Computed values

When a neutral Si-on-C antisite (next to 4 V) in VSiC2 (space group P3m1) (32-atom cell, from the pure elements) is calculated with r²SCAN, the defect formation energy is 2.83 eV.
We ran GGA-PBE on the MgSiN₂ (112̄0) surface (space group R3̄m, no. 166) (4.2 Å film) and found that its ionization energy is 4.07 eV.
When the chalcopyrite Ga₂PAs (110) surface (5.9 Å film) is calculated with PBE+D3 (remark: doubtful: it includes the strain energy of another functional's geometry), the γ_surf is 0.89 J/m².
We ran SevenNet-l3i5 (machine-learned potential) on a neutral missing Ge atom (site 2 of 2) in PbGe₃O₈ (space group Immm, no. 71) (24-atom cell, from the pure elements) and found that its defect formation energy is 10.06 eV.